At the ωB97X-D3(BJ) level, gaseous Bi(OtBu)3⁺ (doublet, cation of: tris(tert-butoxo)bismuth) shows a zero-point vibrational energy of 10.262 eV.

At the ωB97X-D3(BJ) level, gaseous WH2Cl2⁺ (doublet, cation of: dichlorodihydridotungsten) shows a zero-point vibrational energy of 0.445 eV, a lowest harmonic frequency of 97 cm-1 and a maximum harmonic wavenumber ν̃_max of 2168 cm-1.

At the ωB97X-D3(BJ) level, gaseous TaO2(OH)⁻ (doublet, anion of: hydroxodioxotantalum) shows a zero-point vibrational energy of 0.490 eV, a lowest harmonic frequency of 141 cm-1 and a maximum harmonic wavenumber ν̃_max of 3934 cm-1.

According to ωB97X-D3(BJ), gaseous MoMeF5⁺ (doublet, rearranged, cation of: pentafluoro(methyl)molybdenum) has a zero-point vibrational energy of 1.378 eV.